Simulation summary

At the r2SCAN+rVV10 level, one magnesium atom on an unsupported, defect-free monolayer of 1H-MoSe2 (remark: not checked against measurements; the saddle is unconfirmed; assumes that the spin changes freely) shows a permeation barrier across the sheet, referenced to the landing site of 3.23 eV.
At the r2SCAN+rVV10 level, one tantalum atom on an unsupported, defect-free monolayer of 1H-MoSe2 (remark: not checked against measurements; the top is a crossing of two electronic states; a trap on the path costs more to leave; the highest hop lies on one face, not in the crossing) shows a permeation barrier across the sheet, referenced to the landing site of 0.39 eV.
At the HSE06+rVV10 on r2SCAN+rVV10 geometries level, single Ru atom on free-standing monolayer 1H-MoS2 with a single Mo vacancy (remark: not checked against measurements; a trap on the path costs more to leave; leaving the opening costs more) shows a permeation barrier across the sheet, referenced to the landing site of 0.26 eV.
According to r2SCAN+rVV10, one Cs adatom on unsupported graphene with a tri-vacancy (remark: not checked against measurements) has a permeation barrier across the sheet, referenced to the landing site of 5.93 eV.